Calculated properties

Within optB88-vdW//rev-vdW-DF2, atomic H adsorbed on Ru(10-15) precovered with 1.2 chd per nm² (1.69 nm² cell, chd: 1,3-cyclohexadiene) (remark: the same calculation in rev-vdW-DF2 missed its lab check on clean surfaces) is found to have an E_form (ref. H2(g)) of -0.57 eV.